| Formula | Symmetry | System | Theory | Remark | Result |
|---|---|---|---|---|---|
| 2H-MoTe2 (P63/mmc) with V on 3.12% of the Mo sites (4.1×10²⁰ cm⁻³) | - | bulk layered crystal, periodic array of neutral dopants, at the undoped r2SCAN+rVV10 lattice, no spin-orbit coupling | TASK on r2SCAN+rVV10 geometries | not checked against measurements | energy of the conduction valley at K relative to the band edge in the undoped host 0.027 eV; doped-minus-undoped energy of the conduction valley at K relative to the conduction band edge -0.002 eV; undoped-host depth of the valence-band extremum at K below the valence-band edge 0.038 eV; variation with doping of the valence-band valley depth at K below the VB maximum -0.021 eV |
| the reaction Ti(NH3)CpCl* → Ti(NH2)CpCl* + H* on N/Ti-terminated TiN(100) | - | - | r2SCAN+rVV10//rev-vdW-DF2 | this method puts whole depositions too far uphill | ΔE_rxn (species adsorbed separately) -0.72 eV |
| a-InGaO (In:Ga = 3:1) | - | In atom (neighbours O at 2.11, 2.16, 2.16, 2.20, 2.20 and 2.24 Å; nearest metal In at 3.17 Å; 2.71 Å from the defect) at interstitial H (charge +1; as a hydroxyl; nearest metals In at 2.5 Å, In at 2.7 Å, In at 2.9 Å, In at 3.0 Å and In at 3.1 Å) | r2SCAN | such values missed their lab check, which had only other elements; a learned potential made the glass | ¹¹⁵In nuclear quadrupole coupling constant (C_Q) -148 MHz; EFG asymmetry parameter η 0.58 |
| one additional Ni atom in an amorphous borosilicate network with four B atoms per 15 Si atoms | - | ground-state site in each structural model, averaged over models | DD-PBE0 on r2SCAN geometries | not checked against measurements; the glass is a bond-switching model | (+/2+) level relative to the valence band maximum 4.47 eV; (−/+) level relative to the valence band maximum 7.24 eV |
| wurtzite zinc monoxide | - | Pt dopant on a Zn site (PtZn), charge -1, spin 1/2, about Cs symmetry, nucleus: O with 3 Zn at 1.95 Å and 1 Pt at 2.29 Å, 2.29 Å from the atom with the most spin | HSE06 | - | ¹⁷O A-tensor eigenvalue of smallest magnitude -86.4 MHz; intermediate-magnitude principal value of the ¹⁷O hyperfine tensor -86.6 MHz; principal component of A(¹⁷O) with the largest absolute value -152 MHz; core-polarization contribution to the ¹⁷O isotropic hyperfine coupling constant 17.3 MHz |
| diffusion of the interstitial H in bulk IrAl | - | - | r2SCAN | this method missed its lab check | Em 0.56 eV |
| In-Ga-Zn oxide (amorphous, 2:1:3 metal atomic ratio) | - | Zn atom (bonded to 4 O; 2.91 Å from the defect) at an O vacancy holding one H (charge +1; as H on metal; the missing O was bonded to 2 In and 2 Zn; nearest metals Zn at 2.0 Å, In at 2.3 Å, In at 2.3 Å, Zn at 3.0 Å and Zn at 3.1 Å) | r2SCAN | not checked against measurements; a learned potential made the glass; without the cell's charged background, about 0.2 eV higher per unit of positive charge; with the core hole its sign may differ | initial-state chemical shift of the Zn 1s binding energy from its mean in the defect-free film 0.32 eV; initial-state contribution to the Zn 1s binding energy shift, referenced to the same atom with no defect present 0.10 eV |
| bare (110)-oriented copper surface | - | surface Cu atom (bonded to 7 Cu, and to Cl of the adsorbate; 0.1 Å above the adsorbate-free surface's top heavy atom; one of 2 alike) beside the adsorbed product of the step MoO2Cl2 → MoO2Cl* + Cl*, θ = 0.93 nm⁻² | PBEsol ΔSCF on r2SCAN+rVV10 geometries | its lab check passed, but had no case like this; not fully relaxed in its magnetic state; the product may have lower forms | BE(Cu 2p3/2) relative to the Fermi edge with single-line experimental calibration 932.41 eV; ΔBE(Cu 2p3/2) vs. the substrate peak -0.40 eV |
| HCHO* → CH2* + O* on Ir(111) at an hfac precoverage of 1.9 nm⁻² | - | 1.61 nm² cell, hfac: hexafluoroacetylacetonate | harmonic transition-state theory on rev-vdW-DF2 | this method missed its lab check on clean surfaces' barriers | log10 of the forward rate constant in s⁻¹ at 200 °C 1.1; log10 of the forward rate constant in s⁻¹ at 300 °C 3.3; log10 of the forward rate constant in s⁻¹ at 400 °C 4.9; 300 °C reverse rate constant per site at unit coverages, log10(k/s⁻¹) 1.9 |
| Ti(CH3)Cl3(ads) → Ti(CH3)Cl2(ads) + Cl(ads) on TiSi2(111) (C54 phase, Si termination, I precoverage 5.9 nm⁻²) | - | cell cross-section 1.36 nm^2 | harmonic transition-state theory on rev-vdW-DF2 | this method missed its lab check on clean surfaces' barriers; the layer has a lower arrangement that the search missed; any barrier to entering the layer is left out; may be too fast, as any rise to the separated fragments isn't counted | decadic logarithm of the reactive sticking coefficient at 300 °C in the absence of blocking by the layer -4.5 |
| CuCl(110) | - | reaction Cu(SMe2)2* + Cl* → Cu vacancy + CuCl(SMe2)2(g) at a top Cu atom (originally bonded to 3 Cl), 1.60 nm^2 surface supercell | rev-vdW-DF2//r2SCAN+rVV10 | not checked against measurements; the whole slab distorted, so it may not be the real surface | energy cost of releasing the etch product from the surface into the gas phase 1.96 eV |
| rhodium aluminide (RhAl) | Pm-3m | vacancy-mediated vanadium diffusion, substituting for Rh, as a complex with a vacant Rh site | r2SCAN | - | Bader atomic charge of vanadium in the transition-state configuration 0.28 e; μ(V) at the transition state 2.18 μB; relaxation volume at the saddle point 4.9 Å^3; minimum V-Al distance at the transition state 2.50 Å; minimum V-Rh distance at the transition state 2.92 Å |